Computed values

LDA+SOC run on RuSnPb (space group Ima2) finished: E_f = 0.0 eV atom⁻¹
HSE06 hybrid DFT run on Ca2PdAu (space group P2_1/m) (remark: doubtful: it includes the strain energy of another functional's geometry) finished: E_f = -0.8 eV atom⁻¹
rVV10 run on HfTiSe3Te (space group Pm) finished: E_f = -1.1 eV atom⁻¹
r2SCAN meta-GGA run on V3WAl2C2 (space group P3m1) finished: E_f = -0.5 eV atom⁻¹